Simulation summary

With PBE, we obtain for hexagonal Ni₂P ([0001] axis strained uniaxially by -3.6%) an a of 5.959 Å, a c-axis lattice parameter of 3.243 Å, a calculated density of 7.412 g/cm3, a mean distance to the closest neighbouring atom of 2.273 Å, a shortest Ni–neighbor distance in the first coordination shell of 2.224 Å and a largest Ni–ligand distance in the first coordination shell of 2.637 Å. Experiment gives unstrained Ni2P (P-62m) a density of 7.33 g/cm³ (300 K). Experiment gives unstrained Ni2P (hP9, P-62m) a = 5.864, c = 3.385 Å.